Ba3Zn2 in P-3m1
functional: PBEsol
resistivity times mean free path, ρλ (in the basal plane): 15.32 10⁻¹⁶ Ω m²
resistivity times mean free path, ρλ (along c): 21.98 10⁻¹⁶ Ω m²
Poisson's ratio (Hill average): 0.266
longitudinal speed of sound in a polycrystal: 2.560 km/s
transverse speed of sound in a polycrystal: 1.445 km/s
elastic Debye temperature: 142.5 K